First-principles data

When Ga3AlAs4 (Pmm2) (+2% uniaxial strain along [100]) is calculated with GFN1-xTB (tight binding), the atomic volume is 23.6 Å³ per atom.